compound  functional  distance between the Re and F atoms of the reacting bond in the first reactant [Å]  Mayer bond order of the reacting Re-F bond in the first reactant  Hirshfeld charge of Re in the first reactant [e]  internuclear distance of the reacting Si–Cl bond in the second reactant [Å]  Mayer bond order (MBO) of the reactive Si–Cl bond in the second reactant  Hirshfeld (stockholder) charge of silicon in the second reactant [e]
the gas-phase ligand exchange ReF6 + SiH2Cl2 → ReClF5 + SiH2ClF  ωB97X-D3(BJ)  1.82  1.07  0.92  2.04  1.18  0.35